DFT results

compound	symmetry	system	theory	remark	surface energy [J/m2]
Al2TiO5	Cc	(510) surface	r2SCAN meta-GGA	may be polar	1.73
indium gallium arsenide (In₄GaAs₅)	R3m, no. 160	(101̄1)-oriented surface	r2SCAN+rVV10	-	0.88
hafnium tantalum carbide (HfTa₂C₂)	Immm, no. 71	(010)-oriented surface	r2SCAN meta-GGA	-	2.31
zirconium beryllium hydride (Zr₂Be₄H₃)	P6/mmm, no. 191	(303̄1)-oriented surface	r2SCAN meta-GGA	-	2.06
Cs3LiGe4O10	P-421m	(211) surface	r2SCAN meta-GGA	perhaps lowered by a distortion	0.55
intermetallic Hf₂W₃Al	R3̄m, no. 166	(011̄5)-oriented surface	r2SCAN meta-GGA	-	2.53
MnIn23As8Se23Br	Cm	(021) surface	r2SCAN+rVV10	perhaps lowered by a distortion	0.62
CrTa5S4	Aem2	(010) surface	r2SCAN meta-GGA	-	0.11
hafnium nitride (Hf₃N₄)	Cmcm, no. 63	(130)-oriented surface	r2SCAN meta-GGA	-	1.80
Zr2S	Pnnm	(310) surface	r2SCAN+rVV10	-	1.73
Hf₇AsO₁₆	P1, no. 1	(211)-oriented surface	r2SCAN meta-GGA	-	1.23
CaPbAlNbO6	R3	(01-15) surface	r2SCAN meta-GGA	-	0.98
potassium niobium telluride (KNbTe₂)	P6₃/mmc, no. 194	(101̄1)-oriented surface	r2SCAN+rVV10	-	0.55
Cd15PdTe15	Pc	(011) surface	r2SCAN meta-GGA	-	0.34
spinel ZnAl₂Se₄	-	(111)-oriented surface	r2SCAN meta-GGA	may be polar	0.93
cadmium tantalum niobium oxide (Cd₂TaNbO₇)	Imma, no. 74	(031)-oriented surface	r2SCAN meta-GGA	-	1.27